{"compound": "CuAu-ordered Ga0.5Al0.5As", "space_group": "P-4m2, No. 115", "system": "substitutional rhenium impurity at the aluminum site (Re_Al), an ordered alloy, in the growth that favours it most, with chemical potentials relative to the elements of 0 eV for Re and -1.09 eV for Al", "method": "r²SCAN with HSE06 band edges", "remark": "not checked against measurements", "formation energy with Fermi level at valence band top (charge +2) [eV]": 1.81, "formation energy with Fermi level at valence band top (charge +1) [eV]": 1.94, "formation energy with Fermi level at valence band top (charge 0) [eV]": 2.52, "formation energy with Fermi level at valence band top (charge -1) [eV]": 4.29, "formation energy with Fermi level in mid gap [eV]": 2.52}
{"compound": "Al7BN8", "space_group": "Cm", "system": "C on B's site, an ordered alloy, in the growth that favours it most, with chemical potentials relative to the elements of 0 eV for C and -1.72 eV for B", "method": "r²SCAN with HSE06 band edges", "remark": "the host itself is unstable; the chemical potentials are unsure; not checked against measurements", "formation energy with Fermi level at valence band top (charge -2) [eV]": 11.18}
{"compound": "ordered Ga0.5Al0.5Sb", "space_group": "P-4m2, No. 115", "system": "substitutional lithium impurity at the gallium site (Li_Ga), an ordered alloy, in the growth that favours it most, with chemical potentials relative to the elements of -1.01 eV for Li and -0.41 eV for Ga", "method": "r²SCAN+rVV10 with HSE06 band edges + a hydrogenic model with r²SCAN's band mass", "remark": "not checked against measurements", "formation energy with Fermi level at valence band top (charge 0) [eV]": 2.16, "formation energy with Fermi level at valence band top (charge -1) [eV]": 2.18}
{"compound": "cubic La2O3", "space_group": "Ia-3", "system": "interstitial P, with the pure elements as reservoirs", "method": "DFT-HSE06", "remark": "a lower state may be missing; not checked against measurements", "formation energy with Fermi level at valence band top (charge +3) [eV]": -7.16, "formation energy with Fermi level at valence band top (charge +1) [eV]": -0.84, "formation energy with Fermi level at valence band top (charge -1) [eV]": 5.83, "formation energy with Fermi level at valence band top (charge -3) [eV]": 13.09}
{"compound": "cubic cadmium monosulfide", "space_group": "F-43m, No. 216", "system": "substitutional gadolinium impurity at the cadmium site (Gd_Cd), in the growth that favours it most, with chemical potentials relative to the elements of -3.53 eV for Gd and 0 eV for Cd", "method": "r²SCAN with HSE06 band edges", "remark": "the guest's 4f shell is frozen; not checked against measurements", "formation energy with Fermi level at valence band top (charge +1) [eV]": -0.89, "formation energy with Fermi level in mid gap [eV]": 0.17}
{"compound": "monoclinic As2Se3", "space_group": "P21/c", "system": "Ir on As's site, on the 4e site with 3 Se neighbours at a mean 2.43 Å, in the growth that favours it most, with chemical potentials relative to the elements of -1.54 eV for Ir and -0.34 eV for As", "method": "r²SCAN+rVV10 with HSE06 band edges + a polaron self-interaction correction", "remark": "a lower state may be missing; not checked against measurements", "formation energy with Fermi level at valence band top (charge +1) [eV]": 2.23}
{"compound": "ordered In0.25Al0.75As", "space_group": "P-43m", "system": "substitutional Er impurity at the In site, an ordered alloy, in the growth that favours it most, with chemical potentials relative to the elements of -2.74 eV for Er and 0 eV for In", "method": "r²SCAN with HSE06 band edges", "remark": "the defect may not keep this charge in a larger cell; the guest's 4f shell is frozen; not checked against measurements", "formation energy with Fermi level at valence band top (charge +1) [eV]": 2.35, "formation energy with Fermi level at valence band top (charge -1) [eV]": 4.47}
{"compound": "galena (lead monosulfide)", "system": "substitutional aluminum impurity at the lead site (Al_Pb), in the growth that favours it most, with chemical potentials relative to the elements of -1.29 eV for Al and 0 eV for Pb", "method": "r²SCAN+rVV10 with HSE06 band edges + a hydrogenic model with r²SCAN's band mass", "remark": "not checked against measurements", "formation energy with Fermi level at valence band top (charge 0) [eV]": 1.08}
{"compound": "ordered Sc0.125Al0.875N", "space_group": "Cm, No. 8", "system": "substitutional potassium impurity at the scandium site (K_Sc), an ordered alloy, in the growth that favours it most, with chemical potentials relative to the elements of 0 eV for K and -3.33 eV for Sc", "method": "r²SCAN with HSE06 band edges", "remark": "the host itself is unstable; the chemical potentials are unsure; not converged with the cell's size; not checked against measurements", "formation energy with Fermi level at valence band top (charge -2) [eV]": 10.84}
{"compound": "hafnium(IV) oxide (HfO2)", "space_group": "P42/nmc, No. 137", "system": "substitutional cobalt impurity at the hafnium site (Co_Hf), in the growth that favours it most, with chemical potentials relative to the elements of -1.77 eV for Co and -9.07 eV for Hf", "method": "r²SCAN with HSE06 band edges", "remark": "not checked against measurements", "formation energy with Fermi level at valence band top (charge +6) [eV]": -6.61, "formation energy with Fermi level at valence band top (charge +5) [eV]": -4.46, "formation energy with Fermi level at valence band top (charge +4) [eV]": -3.66, "formation energy with Fermi level at valence band top (charge +3) [eV]": -1.91, "formation energy with Fermi level at valence band top (charge +2) [eV]": -0.47, "formation energy with Fermi level at valence band top (charge +1) [eV]": 1.27}